{"compound": "Y2Pt3AlSi4", "space_group": "P-4m2, No. 115", "system": "Sc_Y defect, site fraction 1/8", "method": "HLE17", "near-Fermi-level density of states (DOS, window half-width ≈ 0.4 eV) [states/eV per atom]": 0.300}
{"compound": "MgZrPd2", "system": "(110) film, approximately 9 Å thick, with Sn on the outermost Mg sites", "method": "optB86b-vdW", "E_vac − E_F [eV]": 4.30}
{"compound": "MgPb3S3Se", "space_group": "R3m, No. 160", "method": "DFT (r2SCAN)", "a-axis length [Å]": 4.107, "c-axis lattice parameter [Å]": 41.12}
{"compound": "Pt2NiZn", "space_group": "I4/mmm", "system": "Au substituting for Pt, 1 in 16", "method": "MACE-MPA-0 (machine-learned potential)", "substitution energy E_sub [eV]": 0.45}
{"compound": "GaBP2", "space_group": "Pmc21, No. 26", "system": "Ge_Ga defect, site fraction 1/8", "method": "DFT (PBEsol)", "substitution energy E_sub [eV]": 1.26}
{"compound": "L12 Au3Cu", "system": "Cr_Au defect, site fraction 1/24", "method": "DFT (PBEsol)", "substitution energy E_sub [eV]": 0.48}
{"compound": "Ca3AuIn3Ge2", "space_group": "P-62m, No. 189", "method": "DFT (PBEsol)", "near-Fermi-level density of states (DOS, window half-width ≈ 0.4 eV) [states/eV per atom]": 0.234}
{"compound": "Na3BrI2", "space_group": "I4/mmm", "system": "(110) surface, 9.4 Å film", "method": "DFT (r2SCAN)", "calculated bandgap [eV]": 4.68}
{"compound": "In2Ga2S3Se", "space_group": "Cm", "system": "sheet, 2 layers", "method": "HSE06+D3", "remark": "doubtful", "EA [eV]": 4.13}
{"compound": "W2Mo3Se10", "system": "P_Se defect (site 2 of 5) in a sheet, site fraction 1/20", "method": "TASK", "remark": "doubtful: the result may have an error that comes from the set-up or the analysis", "largest single-site spin moment (m_max) [Bohr magnetons]": 0.208}
{"compound": "MgLaCuGa2(100) surface", "space_group": "I-4m2, No. 119", "system": "film thickness 8.5 Å", "method": "SG4", "remark": "doubtful: it includes the strain energy of another functional's geometry", "surface energy γ [J/m2]": 1.18}
{"compound": "TiSi2C3(11-20) surface", "space_group": "P3m1, No. 156", "system": "film thickness 7.8 Å", "method": "PET-MAD-S 1.6+D3(BJ) (machine-learned potential)", "surface energy γ [J/m2]": 2.65}
{"compound": "Sr2La4Sn3O2", "space_group": "I4/mmm, No. 139", "method": "r2SCAN+rVV10", "enthalpy of formation [eV/atom]": -1.70}
{"compound": "Zn2Si2As3Sb", "space_group": "C2", "system": "Sn substituting for Sb, 1 in 4", "method": "DFT (LDA)", "remark": "doubtful", "total spin magnetic moment of the cell [Bohr magnetons]": 0.000, "largest single-site spin moment (m_max) [Bohr magnetons]": 0.000}
{"compound": "AuAg4In", "space_group": "Cmmm, No. 65", "method": "HSE12", "near-Fermi-level density of states (DOS, window half-width ≈ 0.2 eV) [states/eV per atom]": 0.236}
{"compound": "AlB2-type TaB2", "space_group": "P6/mmm", "system": "(11-20) surface, 9.3 Å film", "method": "DFT (LDA)", "remark": "doubtful: it includes the strain energy of another functional's geometry", "surface energy γ [J/m2]": 2.97}